When hafnium tritelluride (P2<sub>1</sub>/m) is calculated with r2SCAN+rVV10, the density is 7.99 g/cm³, the energy above competing phases is 15 meV/atom, the cohesive energy is 4.27 eV/atom and the states at Fermi level is 0.30 per eV per atom. When In<sub>3</sub>AlSb<sub>2</sub>As<sub>2</sub> (Pm) is calculated with r2SCAN+rVV10, the density is 5.36 g/cm³ and the cohesive energy is 3.22 eV/atom. We ran r2SCAN on aluminum fluoride (P2<sub>1</sub>/m) and found that its density is 2.59 g/cm³, its energy above competing phases is 31 meV/atom and its cohesive energy is 5.40 eV/atom. Experimentally, AlF3 (R-3c) has a density of 3.07 g/cm³ (288 to 298 K) and a cohesive energy of 2067.5 kJ/mol (298.15 K, enthalpy of atomisation at 298 K). When Hf<sub>3</sub>Si<sub>4</sub>SbTe (Cmcm) is calculated with r2SCAN, the density is 8.80 g/cm³, the energy above competing phases is 53 meV/atom, the cohesive energy is 5.32 eV/atom and the states at Fermi level is 0.21 per eV per atom. We ran r2SCAN on ScP<sub>2</sub>O<sub>2</sub>N<sub>3</sub> (P2<sub>1</sub>/c) and found that its density is 3.54 g/cm³, its energy above competing phases is -12 meV/atom and its cohesive energy is 5.62 eV/atom. We ran r2SCAN on NaY<sub>11</sub>Zr<sub>3</sub>TcO<sub>24</sub> (P1) and found that its density is 5.01 g/cm³, its energy above competing phases is 109 meV/atom and its cohesive energy is 6.99 eV/atom. We ran r2SCAN on Mo<sub>3</sub>ReSi<sub>8</sub> (P4/mmm) and found that its density is 7.30 g/cm³, its energy above competing phases is 29 meV/atom, its cohesive energy is 5.57 eV/atom and its states at Fermi level is 0.22 per eV per atom. We ran r2SCAN on TaCu<sub>3</sub>Po<sub>3</sub>Se (R3m) and found that its density is 8.30 g/cm³, its energy above competing phases is 15 meV/atom and its cohesive energy is 3.78 eV/atom. When cesium tellurite (P321) is calculated with r2SCAN, the density is 4.59 g/cm³, the energy above competing phases is -121 meV/atom and the cohesive energy is 3.64 eV/atom. We ran r2SCAN on KNb<sub>4</sub>O<sub>4</sub>N (P4/mmm) and found that its density is 6.00 g/cm³, its energy above competing phases is 190 meV/atom, its cohesive energy is 6.24 eV/atom and its states at Fermi level is 0.43 per eV per atom. We ran r2SCAN on Ruddlesden-Popper SrLa<sub>2</sub>Al<sub>2</sub>O<sub>7</sub> and found that its density is 6.09 g/cm³, its energy above competing phases is 8 meV/atom and its cohesive energy is 6.57 eV/atom. We ran r2SCAN on KLaMg<sub>3</sub>Sb<sub>4</sub>O<sub>15</sub> (P-3) and found that its density is 5.17 g/cm³, its energy above competing phases is 35 meV/atom and its cohesive energy is 4.81 eV/atom. We ran r2SCAN on Tm<sub>2</sub>GeO<sub>5</sub> (Pnma) and found that its density is 8.17 g/cm³ and its energy above competing phases is 11 meV/atom. When Co<sub>3</sub>Pt (P2/m) is calculated with r2SCAN, the density is 12.66 g/cm³, the cohesive energy is 4.99 eV/atom and the states at Fermi level is 0.838 per eV per atom. We ran r2SCAN on LaEuZnTaO<sub>6</sub> (Pc) and found that its density is 8.23 g/cm³, its energy above competing phases is 24 meV/atom and its cohesive energy is 6.33 eV/atom. We ran r2SCAN+rVV10 on V<sub>14</sub>Mo<sub>14</sub>PoO<sub>76</sub> (R3) and found that its density is 3.93 g/cm³, its energy above competing phases is 130 meV/atom and its cohesive energy is 5.70 eV/atom. We ran r2SCAN on InAl(PO4)2 (C2/m) and found that its density is 4.24 g/cm³, its energy above competing phases is 17 meV/atom and its cohesive energy is 5.50 eV/atom. We ran r2SCAN on LiPd2ScSe2 (I-42d) and found that its density is 6.26 g/cm³, its energy above competing phases is 225 meV/atom and its cohesive energy is 4.14 eV/atom. We ran r2SCAN on Y<sub>15</sub>ThO<sub>24</sub> (R-3) and found that its density is 5.35 g/cm³, its energy above competing phases is 27 meV/atom and its cohesive energy is 7.24 eV/atom. When Zr5TlB8Bi (P-6m2) is calculated with r2SCAN+rVV10, the density is 7.96 g/cm³, the energy above competing phases is 46 meV/atom, the cohesive energy is 6.57 eV/atom and the states at Fermi level is 0.19 per eV per atom. We ran r2SCAN+rVV10 on BiAsTe<sub>3</sub> (P2<sub>1</sub>/m) and found that its density is 6.74 g/cm³, its energy above competing phases is 56 meV/atom and its cohesive energy is 2.70 eV/atom. We ran r2SCAN on AlW<sub>3</sub>N<sub>6</sub> (P6<sub>3</sub>/mcm) and found that its density is 10.06 g/cm³, its cohesive energy is 6.08 eV/atom and its states at Fermi level is 0.42 per eV per atom. We ran r2SCAN+rVV10 on GeSi<sub>2</sub>O<sub>6</sub> (C2/c) and found that its density is 3.11 g/cm³, its energy above competing phases is 69 meV/atom and its cohesive energy is 5.99 eV/atom. When CuTa<sub>3</sub>S<sub>6</sub> (P6<sub>3</sub>22) is calculated with r2SCAN, the density is 7.45 g/cm³, the cohesive energy is 5.66 eV/atom and the states at Fermi level is 0.503 per eV per atom.